Calculated properties

Within DFT (PBE), Br1 Mo1 P1 (#160) is found to have a density of states N(E) averaged over approximately EF ± 0.2 eV of 0.174 states/eV per atom and a mean Fermi velocity ⟨vF⟩ of 3.093 10⁵ m/s.